With HSE06 with spin–orbit coupling, we obtain for the ZnxCd1−xSe (x = 0.3125)/ZnxMg1−xSe (x = 0.25) heterojunction on Zn0.375Cd0.625Se(001) a band offset CBM(Zn0.25Mg0.75Se) − CBM(Zn0.3125Cd0.6875Se) of 0.877 eV, a band offset VBM(Zn0.3125Cd0.6875Se) − VBM(Zn0.25Mg0.75Se) of 0.603 eV, a calculated bandgap of Zn0.3125Cd0.6875Se of 1.57 eV and a calculated bandgap of Zn0.25Mg0.75Se of 3.05 eV.
Calculations on BeSe (100) [F-43m] covered by Zr3Te (100) [I-4] with r2SCAN+rVV10 with HSE06 band edges (remark: this method failed a lab check: a barrier's change between two metals on one substrate) yield an electron Schottky barrier of 1.38 eV and a hole Schottky barrier of 1.95 eV.
Calculations on HfRu (100) [Pm-3m] on SnO2 (110) [P4_2/mnm], fit 4 with r2SCAN+rVV10 yield a shortest nearest-neighbour distance across the interface of 2.06 angstrom and a dipole-induced potential shift at the interface of -1.50 eV.
With r2SCAN, we obtain for a V2SiO4(111) slab in Fd-3m an adsorption energy of O from the exchange-correlation functional chosen for this run of -2.43 eV.
With r2SCAN+rVV10 with HSE06 band edges, we obtain for the Li2ZrF6 (10-10) [P-31m]/CaMoO4 (101) [I4_1/a] heterointerface a band offset VBM(Li2ZrF6) − VBM(CaMoO4) of -3.42 eV and a band offset CBM(Li2ZrF6) − CBM(CaMoO4) of 0.748 eV.
Calculations on CoSb3 (110) [Im-3] covered by NbP (101) [I4_1md] with r2SCAN+rVV10 with HSE06 band edges (remark: this method failed a lab check: a barrier's change between two metals on one substrate) yield an electron Schottky barrier of 0.568 eV and a hole Schottky barrier of 0.226 eV.
With r2SCAN+rVV10 with HSE06 band edges, we obtain for Lu2SiO5 (10-1) [C2/c] covered by PrH2 (111) [Fm-3m] (remark: this method failed a lab check: a barrier's change between two metals on one substrate; 4f levels left out) an electron Schottky barrier of 1.17 eV and a hole Schottky barrier of 5.35 eV.
Calculations on NbN (100) [Fm-3m] on VN (100) [Fm-3m] with r2SCAN+rVV10 yield a work of separation W_sep of 1.85 J/m², a shortest nearest-neighbour distance across the interface of 2.11 angstrom and a contact potential difference Φ(NbN) − Φ(VN) of -0.800 eV.